Calculated properties

Ga16Sb24Sn3Zn5 (P2) was studied in DFT-r2SCAN, where its net spin moment equals 0.00 μ_B/atom.

Within DFT-r2SCAN, CSi3Ti3W2 (P6_3/mcm) (face: (0 0 1)) is found to have an area fraction of {0001} facets in the Wulff shape of 3 %.